According to HSEsol, Ni5Fe (P4/mmm) (+1% biaxial strain in the (001) plane) has a density of states within about 0.2 eV of the Fermi level of 0.432 states/eV per atom, a spin polarisation near the Fermi level of -51.19 % and a largest spin moment on one atom of 3.164 μB.

At the GFN1-xTB (tight binding) level, WGe4C5 (R3m) shows a density of states within about 0.2 eV of the Fermi level of 0.090 states/eV per atom.

At the WC level, Co7Rh (Fm-3m) (+4.5% biaxial strain in the (001) plane) shows a density of states within about 0.2 eV of the Fermi level of 1.250 states/eV per atom, a spin polarisation near the Fermi level of -65.30 %, a largest spin moment on one atom of 1.843 μB, a magnetocrystalline anisotropy (positive for an easy axis) of -0.164 meV/atom, a magnetocrystalline anisotropy per volume (positive for an easy axis) of -2.305 MJ/m³ and an orbital moment of the most magnetic element of 0.082 μB.

At the rev-vdW-DF2 level, 3R-NbS2 (at 2 GPa) shows a density of states within about 0.2 eV of the Fermi level of 0.911 states/eV per atom and a mean Fermi velocity of 2.407 10⁵ m/s.

At the r2SCAN level, Sn2CdNa6 (C2/m) (at 2 GPa) shows a density of states within about 0.2 eV of the Fermi level of 0.087 states/eV per atom.

According to PBEsol, Co3Sn2AgIn2 (R3m) has a density of states within about 0.2 eV of the Fermi level of 0.532 states/eV per atom, a spin polarisation near the Fermi level of 15.04 % and a largest spin moment on one atom of 0.553 μB.

At the r2SCAN+rVV10 level, Pd2Zr2La (I4/mmm) shows a density of states within about 0.2 eV of the Fermi level of 0.734 states/eV per atom.

According to PBEsol, Au3Cu (Pm-3m) (+2% biaxial strain in the (111) plane) (remark: doubtful) has a density of states within about 0.2 eV of the Fermi level of 0.302 states/eV per atom, a mean Fermi velocity of 8.796 10⁵ m/s and an energy relative to the unstrained cell of 5.602 meV/atom.

According to PBEsol, AlPtCoTi (Pmma) (+0.75% uniaxial strain along [010]) has a density of states within about 0.2 eV of the Fermi level of 0.677 states/eV per atom, an energy relative to the unstrained cell of 0.346 meV/atom and a uniaxial stress, positive in tension of 0.813 GPa.

At the r2SCAN+D4+SOC level, InLi6Ba2 (P-3m1) shows a density of states within about 0.2 eV of the Fermi level of 0.493 states/eV per atom.

According to WC, VCuAl (P4/nmm) (-1.5% biaxial strain in the (100) plane, other dimensions held) has a density of states within about 0.2 eV of the Fermi level of 0.550 states/eV per atom.

According to PBEsol, Ti2InN (P63/mmc) has a density of states within about 0.2 eV of the Fermi level of 0.557 states/eV per atom.

According to PBEsol, Ni4V3 (I4/mmm) (on the lattice of Ta3Ni4) has a density of states within about 0.2 eV of the Fermi level of 1.053 states/eV per atom.

At the LAK level, Mo3NbCN3 (Amm2) (on the lattice of Zr3NbCN3) shows a density of states within about 0.2 eV of the Fermi level of 0.720 states/eV per atom.

At the LDA level, Bi3RhMn (Cmmm) shows a density of states within about 0.2 eV of the Fermi level of 0.560 states/eV per atom, a spin polarisation near the Fermi level of -1.43 % and a largest spin moment on one atom of 4.194 μB.

According to r2SCAN, ZrHf4N4 (I4/m) (-0.5% biaxial strain in the (001) plane) (remark: doubtful: the average over energy may be far from the value at the Fermi level itself, and can even change the other way) has a density of states within about 0.2 eV of the Fermi level of 0.427 states/eV per atom.

At the HSE06 level, CuLaP (P63/mmc) shows a density of states within about 0.2 eV of the Fermi level of 0.563 states/eV per atom.

According to PBEsol, ordered Sn0.625Si0.375 (P-4m2) (+1.12% shear strain between [110] and [001]) has a density of states within about 0.2 eV of the Fermi level of 0.148 states/eV per atom, an energy relative to the unstrained cell of 0.383 meV/atom and a shear stress of 0.381 GPa.

At the r2SCAN level, FeTlSe2 (C2/m) (remark: not the ground state; doubtful) shows a density of states within about 0.2 eV of the Fermi level of 0.672 states/eV per atom.

According to mTASK, CaAg2PbSSe3 (P1) has a density of states within about 0.2 eV of the Fermi level of 0.412 states/eV per atom.

According to r2SCAN, TaCu3 (Fm-3m) has a density of states within about 0.2 eV of the Fermi level of 0.351 states/eV per atom and a mean Fermi velocity of 4.814 10⁵ m/s.

At the r2SCAN level, InTi3 (P4/mmm) shows a density of states within about 0.2 eV of the Fermi level of 1.282 states/eV per atom.

According to SOGGA, GaTa2 (I4/mmm) has a density of states within about 0.2 eV of the Fermi level of 0.769 states/eV per atom, a mean Fermi velocity of 3.271 10⁵ m/s, a shear modulus (Hill average) of 85.15 GPa, a Young's modulus (Hill average) of 222.7 GPa, an elastic constant C11 of 261.8 GPa and an elastic constant C12 of 184.9 GPa.

According to r2SCAN, Sr2PtCoSi2 (P-4m2) (+1.6% biaxial strain in the (001) plane, other dimensions held) has a density of states within about 0.2 eV of the Fermi level of 0.596 states/eV per atom and a mean in-plane stress, positive in tension of 1.767 GPa.

At the r2SCAN+rVV10 level, ordered HfPdSi0.5Ge1.5 (Amm2) shows a density of states within about 0.2 eV of the Fermi level of 0.253 states/eV per atom.

According to r2SCAN+SOC, MoMnFeGa (F-43m) has a density of states within about 0.2 eV of the Fermi level of 0.178 states/eV per atom.

At the PBEsol level, ScSe4 (P4/mcc) shows a density of states within about 0.2 eV of the Fermi level of 0.293 states/eV per atom.

At the AM05 level, beta-WB (+0.8% uniaxial strain along [010]) shows a density of states within about 0.2 eV of the Fermi level of 0.406 states/eV per atom and a mean Fermi velocity of 6.541 10⁵ m/s.

At the HSE06 level, PdO2F (C2221) (-3% biaxial strain in the (010) plane) shows a density of states within about 0.2 eV of the Fermi level of 0.316 states/eV per atom.

At the LDA (VWN) level, Cu2Ag (P63/mmc) shows a density of states within about 0.2 eV of the Fermi level of 0.263 states/eV per atom.

According to LDA+SOC, MnSe2 (P-3m1) has a density of states within about 0.2 eV of the Fermi level of 0.678 states/eV per atom, a largest spin moment on one atom of 2.644 μB and a largest orbital moment on one atom, in size of 0.026 μB. Measurements on MnSe2 (pyrite, Pa-3) find an ordered moment of 5 μB (for Mn).

According to PBEsol, Au4AgSn (Cmmm) has a density of states within about 0.2 eV of the Fermi level of 0.296 states/eV per atom.